Calculations on the aqueous cleavage of the Ge-Si bond of GeH2(SiH3)-SiH3 (a cluster model of SiGe) by water (1 further explicit water, in pure water, direct path with no adduct) with r2SCAN-D4/SMD//B3LYP-D4 (remark: this method missed its lab check; the change with temperature is unreliable; ωB97M-V's barriers for Ge and SiGe are far above those from measured etch rates) yield a log10 of the pseudo-first-order Eyring rate constant per bond in s⁻¹ at 80 °C in pure water of -17.9 and a log10 of the pseudo-first-order Eyring rate constant per bond in s⁻¹ at 160 °C in pure water of -13.3.
Calculations on acid hydrolysis of the Si–N bond in the silicon nitride cluster model Si(NH$_2$)$_3$-NH$_2$ by H$_3$O⁺ in aqueous solution (no explicit water beyond the model, etchant concentration 1 mol·L⁻¹, associative mechanism) with LC-ωPBE-D3(BJ)/SMD//B3LYP-D4 (remark: this method missed its lab check; the change with temperature is unreliable; with so few waters the barrier may be far off; ωB97M-V's Si-N barriers are far below those from measured etch rates) yield a log₁₀(k$_{TST}$/s⁻¹) per bond (80 °C, [etchant] = 1 M) of 3.7 and a log₁₀(k$_{TST}$/s⁻¹) per bond (160 °C, [etchant] = 1 M) of 5.1.